rev-vdW-DF2 run on tetragonal Ta2Zr5 [I4/mmm, #139] finished: computed band gap = 0.00 eV
DFT-LDA run on monoclinic ordered InP0.5Sb0.5 [C2/m, #12] finished: volume per atom = 23.4 A^3/atom
PET-MAD-S 1.6 (machine-learned potential) run on IrAg2CuAl4 [P3m1] finished: frequency of the lowest Γ-point optical mode (negative values denote imaginary frequencies) = 44.17 cm-1
rVV10 run on Ti3Cu2 [I4/mmm], on the lattice of Zr3Cu2 finished: D(E) averaged from about 0.2 eV below to about 0.2 eV above E_F = 1.420 states/eV per atom
DFT-LDA run on trigonal PbCdTe2 [P3m1, #156] finished: hole effective mass m_h* harmonically averaged over directions = 0.566 m₀
r2SCAN meta-GGA run on tetragonal ordered HgS0.25Se0.75 [P-4m2, #115] finished: frequency of the lowest Γ-point optical mode (negative values denote imaginary frequencies) = 12.22 cm-1
EAM (force field) run on monoclinic Ag3Cu2 [C2/m, #12] finished: Voigt–Reuss–Hill shear modulus = 32.72 GPa, VRH Young's modulus = 89.87 GPa, highest Gamma-point phonon wavenumber of the calculated cell = 182.7 cm-1, ν_H = 0.373, longitudinal sound speed in the polycrystalline material = 4.080 km s⁻¹, v_t (polycrystal) = 1.834 km s⁻¹
r2SCAN+D3(BJ) run on In4Al2P3Sb3 [P3m1], +1.6% uniaxial strain along [11-20], other dimensions held finished: elastic strain energy = 2.121 meV per atom, σ_uniaxial (tensile > 0) = 1.576 GPa
HSE06 hybrid DFT run on tetragonal InGa2AlP4 [P-42m, #111], +1% biaxial strain in the (001) plane, other dimensions held finished: computed minimum direct band gap = 2.130 eV
r2SCAN meta-GGA run on HgZn3S3Te [P3m1] finished: volume per atom = 23.3 A^3/atom
PET-MAD-S 1.6 (machine-learned potential) run on rhombohedral Au8SF6 [R-3, #148] finished: volume per atom = 16.4 A^3/atom
HSE06 hybrid DFT run on Zn3AsCl3 [Pm] finished: computed band gap = 2.13 eV